First-principles data

- WCr5 (Cmmm): r2SCAN per-atom electron population of the occupied W(5d) states 5.0, EF-referenced center of mass of the occupied W 5d partial DOS -2.92 eV, per-atom electron population of the occupied Cr(3d) states 5.0, EF-referenced center of mass of the occupied Cr 3d partial DOS -2.44 eV
- LaScCu3 (Cmcm): r2SCAN 450 nm reflectance 39 %, 550 nm reflectance 60 %, 633 nm reflectance 71 %, 650 nm reflectance 72 %
- lanthanum niobium sulfide (LaNb4S8) (C2/m): HSE06 magnitude of the largest Nb magnetic moment within atomic spheres 0.43 μ_B
- La-Pd-Ga compound La3Pd8Ga3 (C2/m): r2SCAN per-atom electron population of the occupied La(5d) states 2.0, EF-referenced center of mass of the occupied La 5d partial DOS -2.77 eV, per-atom electron population of the occupied La(4f) states 0.2, EF-referenced center of mass of the occupied La 4f partial DOS -2.28 eV, per-atom electron population of the occupied Pd(4d) states 9.3, EF-referenced center of mass of the occupied Pd 4d partial DOS -3.17 eV
- VPS4 (C2/m): r2SCAN+rVV10 site-averaged V spin moment (incl. induced contributions) 2 μ_B
- Sc8Ge3AsTe4 (R-3m): r2SCAN Sc 3d projected DOS at the Fermi level (states/eV per Sc atom) 0.33, Ge 4s projected DOS at the Fermi level (states/eV per Ge atom) 0.001, Ge 4p projected DOS at the Fermi level (states/eV per Ge atom) 0.066, As 4s projected DOS at the Fermi level (states/eV per As atom) 0.001, As 4p projected DOS at the Fermi level (states/eV per As atom) 0.032, Te 5s projected DOS at the Fermi level (states/eV per Te atom) 0.001
- CuAsO2 (C2): HSE06 computed direct band gap 3.51 eV, computed Eg^SOC 3.25 eV
- CsAg3Se2 (C2/m): r2SCAN r2SCAN Eg w/o SOC 0.52 eV